Calculated properties

C₆H₆CuN₈O₄ in P2₁/c, (0 0 1) surface, terminated by N (out of ON₂) over N, CH, ON (out of ON₂) and N, from the bulk band edges / r2SCAN+rVV10 / electron affinity 5.20 eV
θ-tantalum nitride in P-6m2, dilute Si dopant / r2SCAN meta-GGA (remark: it replaces Ta; with a chemical potential of -1.59 eV for the replaced atom) / heat of solution from its element 2.87 eV
ScNi intermetallic in Pm-3m, (1 1 1) surface, terminated by half a layer of Ni over Sc / r2SCAN meta-GGA / surface energy 1.66 J/m²
tantalum vanadium fluoride Ta₂VF₁₂ in P-1, (0 1 1) surface, terminated by F over F and F, from the bulk band edges / HSE06 hybrid DFT / ionization energy 6.85 eV
TeSe₃O in P1, Va_Se defect, lattice site 1a (0.12 0.56 0.36), growth environment most favourable for its incorporation / r2SCAN+rVV10 with HSE06 band edges (remark: further charges may be stable; From another starting structure this defect rearranged the whole cell, so a lower form exists, its energies are upper limits, and its levels may be wrong) / formation energy with Fermi level at valence band top (charge +2) -0.06 eV / formation energy with Fermi level at valence band top (charge +1) 0.29 eV / formation energy with Fermi level at valence band top (charge 0) 0.39 eV / formation energy with Fermi level at valence band top (charge -2) 2.35 eV
Bi₃B₅O₁₂ in Pnma, Be_B defect, 4c site (0.44, 0.25, 0.61) / r2SCAN+rVV10 with HSE06 band edges (remark: further charges may be stable) / zero phonon line (electron capture at charge 0) 3.39 eV / relaxation energy (electron capture at charge 0) 0.97 eV / mean phonon energy (electron capture at charge 0) 95 meV / classical barrier to nonradiative capture (electron capture at charge 0) 1.50 eV / emission peak if radiative (electron capture at charge 0) 2.42 eV / emission width at 300 K (electron capture at charge 0) 0.74 eV
antipolar orthorhombic hafnium oxide, Va_O defect, 8c site (0.0, 0.02, 0.74) / DD-RSH-CAM (remark: further charges may be stable) / transition level above valence band (-1/-2) 6.42 eV / transition level below conduction band (-1/-2) 0.57 eV
YCo₂Al₁₀ intermetallic in Cmcm, (0 0 1) surface, terminated by half a layer of Al over Al and Co₂Al₂ and, on the other side, terminated by half a layer of Al over YAl₄ / r2SCAN meta-GGA / mean surface energy 1.22 J/m² / mean tensile surface stress averaged over directions 2.4 N/m